First-principles data

Task: estimate the r²SCAN result for the (100) facet of silver metagermanate (Ag<sub>2</sub>GeO<sub>3</sub>) [Cmc2<sub>1</sub>] (14.5 Å film).
Answer: γ<sub>surf</sub> 0.35 J m-2

Task: estimate the HSE12s result for the Ti<sub>3</sub>Ru (010) surface [Cmcm] (8.8 Å film) (remark: doubtful: it includes the strain energy of another functional's geometry).
Answer: γ<sub>surf</sub> 2.12 J m-2

Task: estimate the GGA-PBEsol result for the HoRh<sub>2</sub>B<sub>2</sub>C (100) surface [I4/mmm] (3.7 Å film) (remark: not the ground state).
Answer: γ<sub>surf</sub> 2.00 J m-2

Q: What does LDA give for the pseudobrookite Sc<sub>2</sub>TiO<sub>5</sub> (001) surface (10.0 Å film) (remark: doubtful: it includes the strain energy of another functional's geometry)?
A: The γ<sub>surf</sub> is 1.06 J m-2.